Calculated properties

With rev-vdW-DF2, we obtain for an adlayer of PhEt on Mo(321) (1.67 nm² cell, PhEt: ethylbenzene) (remark: not checked against measurements; a forced packing, past saturation) an average chemisorption or physisorption energy per adsorbate at 3.0 per nm², negative if bound of -1.59 eV.